Computed values

Q: What does SevenNet-l3i5 (machine-learned potential) give for Co₆BSnPb [F4̄3m, cubic]?
A: The atomic volume is 12.3 Å³ per atom.

Task: estimate the PBEsol result for Mg₆GeO₈ [Fm3̄m, cubic] (biaxially strained by -1.6% in the (001) plane).
Answer: m_e* 0.36 m₀

Task: estimate the r2SCAN result for PbCoF4 [C2/m].
Answer: atomic volume 14.8 Å³ per atom

Task: estimate the r2SCAN+rVV10 result for HfFePd6 [P4/mmm] (-2.4% biaxial strain in the (001) plane, other dimensions held).
Answer: calculated band gap 0.00 eV